DFT results

Calculations on the reaction Ti-O + HF → Ti-F + H-O of one molecule with one Ti-O bond in amorphous SrTiO3 (at one 1.8 Å bond picked as typical, with the attacked Ti bonded to 4 O, and the leaving O to 1 Ti and 4 Sr at angles of 83°, 86°, 106° and 120° to the bond, before the molecule comes) with r2SCAN+rVV10 (remark: a learned potential made the glass) yield a Bader atomic charge Q of the attacked titanium centre of 2.15 e and an atoms-in-molecules (AIM) net charge of the leaving oxygen of -1.31 e. With r2SCAN+rVV10, we obtain for the reaction Ti-O + HCl → Ti-Cl + H-O of one molecule with one Ti-O bond in TiO₂ with an amorphous structure (one 1.92 Å Ti–O bond, chosen for its low transition state, attacked Ti coordinated to 5 O, leaving O coordinated to 3 Ti, angles 101° and 131° to the bond, before the molecule is introduced) (remark: a learned potential made the glass) a Bader atomic charge Q of the attacked titanium centre of 2.27 e and an atoms-in-molecules (AIM) net charge of the leaving oxygen of -1.22 e.